decomposition of surface-bound CH3OH to surface-bound CH3O and hydrogen adatom on Rh(111) by optB88-vdW//rev-vdW-DF2 (remark: not checked against measurements) => energy change of the surface reaction, each species adsorbed on its own -0.15 eV
RhScGe (#189), DFT-r2SCAN optimised crystal structure by PBEsol + Boltzmann transport with a constant mean free path (remark: the same calculation in r2SCAN missed its lab check; the mean Hall coefficient's sign depends on the scattering that is assumed; so anisotropic that a polycrystal's value can lie far from the mean) => low-field Hall coefficient R0 for H ∥ a at T = 295 K 6.49 ×10⁻¹⁰ m³/C, normal Hall coefficient at 295 K in a weak magnetic field parallel to c (negative for n-type conduction) -46.4 ×10⁻¹⁰ m³/C, directionally averaged low-field Hall coefficient R0 at T = 295 K -11.1 ×10⁻¹⁰ m³/C
the reaction cyclo[C(O)CCHCHCH]* → CHCHCHCCO* on Cu(111) by optB88-vdW//rev-vdW-DF2 (remark: not checked against measurements) => energy change of the surface reaction, each species adsorbed on its own 0.59 eV
the gas-phase ion-pair formation e⁻ + Co(EtCp)H → CoH⁺ + EtCp⁻ + e⁻ by PBE0-D3(BJ)//ωB97X-D3(BJ) (remark: not checked against measurements) => minimum energy thermochemically required for the reaction at 0 K 9.53 eV
gas-phase reaction InH2(OEt) → InH2(OH) + C2H4 by r2SCAN-D4//PBE0-D3(BJ) (remark: not checked against measurements) => Δ‡H at 298 K (one step) 235.9 kJ mol⁻¹
unimolecular decomposition AlCl2(NH2)⁻ → Cl⁻ + AlCl(NH2) in vacuum by ωB97M-V//ωB97X-D3(BJ) (remark: not checked against measurements) => 0 K dissociation energy 2.10 eV
decomposition of surface-bound CHCOH to surface-bound CCOH and hydrogen adatom on Ru(10-15) by r2SCAN+rVV10//rev-vdW-DF2 (remark: not checked against measurements) => energy change of the surface reaction, each species adsorbed on its own -0.53 eV
amorphous SiO2 with 4.1 OH per nm², reaction O-H* + MoO2Br2 → O-MoO2Br* + HBr, 1.45 nm² cell, gas at 10 Pa by transition-state theory on HSE06-D3(BJ)//r2SCAN+rVV10 (remark: r2SCAN+rVV10 missed its lab check on sticking probabilities; one patch of a glass that a learned potential made; the slab has a lower form) => Arrhenius activation energy referenced to the adsorbed state at 250 °C 0.97 eV, log10 of the first-order rate constant for reaction of the adsorbed species, in s⁻¹, at 250 °C 3.3, log10 of the rate constant of the reverse reaction in s⁻¹ at 250 °C 9.6, log10 of the reactive sticking coefficient at 250 °C -4.6
fluorine substituting for oxygen in amorphous InGaZnO4 with a low density of 4.75 g/cm³, O site with Ga–O = 1.83 Å and In–O = 2.10, 2.21 Å before defect formation, EF = E_CBM, chemical potentials from ½F2 and ½O2 by DD-PBE0 (remark: a learned potential made the glass; not checked against measurements; one site in one model; includes a lasting rearrangement of the glass) => energy of formation for charge state -1 -0.50 eV
magnesium oxide (#225), N dopant on an O site paired with a vacancy on the O sublattice (NO–VO), most favourable atomic arrangement for each defect charge by DFT-r2SCAN (remark: not checked against measurements) => donor level (+/0) above Ev 2.38 eV, pressure coefficient of the energy separation from the VBM up to the (+1/0) level -11 meV/GPa, pressure coefficient of EC − ε(+1/0) 73 meV/GPa
aqueous Ge-O scission with F⁻ as the etching species (GeCl2(OH)-OGeH3 cluster for GeO2), extra explicit waters: 3, etchant: 1 M, mechanism: associative by r2SCAN-D4/SMD//B3LYP-D4 (remark: this method missed its lab check) => free energy of adduct intermediate IM3 with respect to the isolated reactants at 25 °C -5.1 kJ mol⁻¹, free energy of the Ge–O bond-breaking transition state TS4 relative to the isolated reactants at 25 °C 8.7 kJ mol⁻¹, Gibbs free energy change from the separated reactants to the product complex at 25 °C -10.7 kJ mol⁻¹
breakdown of Al(CH2CHCH2)(CH3) already adsorbed on Al/Rh-terminated RhAl(110) into Al(CH3)* and CH2CHCH2* by RPBE//rev-vdW-DF2 (remark: this method puts whole depositions too far uphill) => energy change of the surface reaction, each species adsorbed on its own -0.55 eV
MoO2Cl2 adsorbed on Mo(321) by r2SCAN+rVV10//rev-vdW-DF2 (remark: the same calculation in rev-vdW-DF2 missed its lab check; some starts fell apart, so it may be short-lived) => energy of adsorption (negative = exothermic) -6.82 eV, E_form using solid Mo and HCl, H2O and H2 gases as references -7.13 eV
polar orthorhombic ZrO2 (space group 29) with cation-site Er at 6.25% and compensating O vacancies on 1.56% of the O sublattice, (111) film, equibiaxial strain +2%, one SQS realization, cell contents Zr30Er2O63 by r2SCAN+rVV10 (remark: not checked against measurements; 4f levels left out) => computed bandgap energy (counting any defect levels) 3.80 eV
amorphous Ga-Zn oxide (Ga:Zn = 1:1), Ga atom (bonded to 5 O; 3.79 Å from the defect) at an O vacancy holding one H (charge -1; as H on metal; the missing O was bonded to 2 Ga and 2 Zn; nearest metals Ga at 1.3 Å, Zn at 1.8 Å, Zn at 2.1 Å, Zn at 3.2 Å and Zn at 3.4 Å) by DFT-r2SCAN (remark: not checked against measurements; a learned potential made the glass; metals trap two of the electrons, and in HSE06 such forms are almost never as stable as charge +1; without the cell's charged background, about 0.2 eV higher per unit of positive charge; with the core hole its sign may differ) => initial-state Ga 1s binding energy relative to the average for gallium in the defect-free film -0.49 eV, initial-state Ga 1s core-level binding energy shift relative to the same atom in the defect-free structure -0.10 eV
amorphous Al2O3, reaction Al-O + HF → Al-F + H-O of one molecule with one Al-O bond, at one 1.91 Å bond picked as typical, with the attacked Al bonded to 5 O, and the leaving O to 4 Al at angles of 91°, 92° and 156° to the bond, before the molecule comes by r2SCAN+rVV10 (remark: a learned potential made the glass) => net charge on the attacked Al by Bader partitioning 2.50 e, AIM charge on the departing oxygen atom -1.68 e